First-principles data

GGA-PBEsol run on InGa2AlO6 (11-20) in R-3, rhombohedral, t_film = 10.3 Å finished: electron affinity χ = 5.2 eV
r²SCAN run on MgZn5O6 in Pm, monoclinic, Ag_Zn (site 3 of 5), substitution level 1/10 finished: net spin magnetization integrated over the cell = 1 μ_B, maximum atom-resolved spin moment = 0.295 μ_B